{"formula": "excess Al atom in non-crystalline CaMgSi2O6", "case": "+3 charge state, Fermi level at the middle of the gap, averaged over supercells using the most stable site in each", "xc": "HSE06 on r2SCAN geometries", "remark": "not checked against measurements; a learned potential made the glass", "solution energy (against a free Al atom) [eV]": -6.38}
{"formula": "elementary step BHF2* + * → BHF* + F* on Mo(321)", "xc": "optB88-vdW//rev-vdW-DF2", "remark": "not checked against measurements", "reaction energy (each species adsorbed separately) [eV]": -0.90}
{"formula": "4H-SiC", "sg": "P63mc", "case": "interstitial Ir, net spin 1 μB at charge 0 and 0 μB at charge -1", "xc": "DD-r2SCAN", "remark": "from an extrapolated curve; such barriers missed their lab check, and real ones can be far lower", "classical capture barrier from the configuration-coordinate curves (hole capture at charge -1) [eV]": 2.37}
{"formula": "gaseous CoCl2(OMe2)⁺", "case": "quintet, cation of: dichloro(dimethyl ether)cobalt", "xc": "B2GP-PLYP-D3(BJ)//ωB97X-D3(BJ)", "remark": "the triplet is spin-contaminated, so the true gap may differ much", "electronic energy of the triplet relative to the quintet [eV]": 0.61}
{"formula": "gas-phase electron-impact dissociative ionization Mo(CO)4(PH3) + e⁻ → PH3⁺ + Mo(CO)4 + 2e⁻", "xc": "ωB97M-V//ωB97X-D3(BJ)", "remark": "not checked against measurements", "thermochemical threshold energy at 0 K [eV]": 11.12}
{"formula": "non-crystalline In-Ga oxide of metal composition In:Ga = 1:5", "case": "hydroxyl's O at interstitial H (charge +1)", "xc": "r2SCAN ΔSCF", "remark": "a learned potential made the glass; without the cell's charged background, about 0.2 eV higher per unit of positive charge; some sites include a lasting rearrangement of the glass", "core-level O 1s binding-energy shift (relative to its element's mean in the defect-free film, mean over 8 sites) [eV]": 1.39, "core-level O 1s binding-energy shift (relative to its element's mean in the defect-free film, lowest of 8 sites) [eV]": 1.05, "core-level O 1s binding-energy shift (relative to its element's mean in the defect-free film, highest of 8 sites) [eV]": 1.70, "core-level O 1s binding-energy shift (relative to its element's mean in the defect-free film, mean over the 4 sites where it's bonded to 2 Ga) [eV]": 1.42, "core-level O 1s binding-energy shift (relative to its element's mean in the defect-free film, mean over the 3 sites where it's bonded to 1 In and 1 Ga) [eV]": 1.44}
{"formula": "gas-phase reaction SnMe3(OiPr) → SnMe3(OH) + propene", "xc": "transition-state theory on r2SCAN-D4//PBE0-D3(BJ)", "remark": "not checked against measurements", "log10 of the high-pressure rate constant in s⁻¹ (200 °C)": -12.8, "log10 of the high-pressure rate constant in s⁻¹ (300 °C)": -8.2, "log10 of the high-pressure rate constant in s⁻¹ (400 °C)": -4.9}
{"formula": "nitrogen incorporated in place of oxygen in the amorphous InGaZnO4 network", "case": "O site, defect-free cell: d(O–Ga) = 1.86 Å, d(O–In) = 2.17 Å, d(O–Zn) = 2.18, 2.19 Å", "xc": "DD-PBE0", "remark": "a learned potential made the glass; not checked against measurements, and a related check on crystals missed; one site in one model", "reaction energy of filling the O vacancy (negative if favourable) (from ½N2, charge 0 when empty and -1 when filled, Fermi level at the conduction band minimum) [eV]": -0.18, "reaction energy of filling the O vacancy (negative if favourable) (from ½N2, charge +2 when empty and -1 when filled, Fermi level at the conduction band minimum) [eV]": -1.05}